Calculated properties

At the r2SCAN meta-GGA level, Er6Cu16Al7 in Fm-3m shows a mean energy of a set of vacancies of 1.61 eV.
According to derived from HSE06, and from the study of doping limits (r2SCAN+rVV10, against HSE06's band edges), MgSc2S4 in Fd-3m has a span between the two doping limits of 2.35 eV.